At the PET-OMat-S (machine-learned potential) level, the (010) surface of TaNbP2 [Pc] (14.1 Å film) shows a surface energy σ of 2.23 J/m2.